[r2SCAN] Sc2GaAs [Cmcm]: B_0 = 84 GPa
[HSE06] Li6Sn2O7 [P-1]: computed E_g^dir = 4.63 eV
[r2SCAN+rVV10] ScIn3S6 [R3]: B_0 = 87 GPa
[r2SCAN+rVV10] cobalt antimony sulfide [P213] (remark: the crystal is unstable): −ΔE_rxn for O2 uptake = 4.65 eV per molecule